Calculated properties

According to GGA-PBEsol, a neutral Co-on-Ni antisite (site 1 of 2) in CoNi$_{3}$Si$_{8}$ (Pmmm) (supercell of 24 atoms) has a mean outward shift of the defect site's first shell of neighbours of -0.021 Å and a largest shift of a host atom of 0.025 Å. At the LAK level, antifluorite Na$_{2}$Se (Fm$\bar{3}$m) shows a calculated band gap of 3.02 eV. At the GGA-PBE level, the Ga$_{2}$NP(11$\bar{2}$0) surface (P3m1) (5.3 Å thick film) shows a mean distance to the nearest neighbour of 2.024 Å, a distance between the film's outermost nuclei of 4.360 Å and a shortest distance between two atoms of 1.873 Å. At the revPBE+D3(BJ) level, the Cu$_{2}$ZnPbS$_{4}$(100) surface (I$\bar{4}$) (8.3 Å thick film) shows a density of states within about 0.2 eV of the Fermi level of 0.480 states/eV per atom. According to LDA, TaW$_{2}$MoS$_{8}$ (P1) (remark: doubtful: it includes the strain energy of another functional's geometry) has an energy of formation of -1.11 eV/atom. According to SevenNet-l3i5 (machine-learned potential), Ga substituting for Si in TiSiO4 (C2) (1 in 6) has a substitution energy of 4.51 eV. At the GGA-PBE level, the PdNiGe(100) surface (Pmn2$_{1}$) (7.8 Å thick film) shows a density of states within about 0.2 eV of the Fermi level of 0.614 states/eV per atom. According to r2SCAN+D3(BJ), HfSn2SSe5 (Cm) has an energy of formation of -0.82 eV/atom. At the GGA-PBE level, Na$_{6}$SbBi (P$\bar{6}$m2) shows a lattice constant a of 5.425 Å, a lattice constant c of 9.649 Å, a density of 3.164 g/cm³, a mean distance to the nearest neighbour of 3.157 Å and a shortest distance between two atoms of 3.132 Å. According to GGA-PBEsol, ZrCrN$_{2}$ (P$\bar{6}$m2) has a volume of 10.0 Å³/atom. According to PBE+D3(BJ), a sheet of HfSnS4 (C2/m) (2 layers) has an ionization energy of 6.53 eV. According to GGA-PBE, the ordered Ga$_{0.5}$Al$_{0.5}$P(11$\bar{2}$0) surface (P3m1) (3.9 Å thick film) has a surface energy of 0.61 J/m2. At the LDA level, the (11-20) surface of alpha-NaFeO2-type SrHfN2 (R-3m) (8.2 Å film) shows an ionization energy of 2.83 eV. At the r2SCAN+rVV10 level, a neutral interstitial O atom in 1T-PtTe$_{2}$ (supercell of 27 atoms) shows a density of states within about 0.4 eV of the Fermi level of 0.310 states/eV per atom. According to PET-OMat-S+D3(BJ) (machine-learned potential), W4S5SeTe2 (Cm) has an energy of formation of -0.64 eV/atom. According to r²SCAN, a (010) thin film of TiSi (around 8 angstroms thick, outermost titanium swapped out for tantalum) has a work function of 3.87 eV.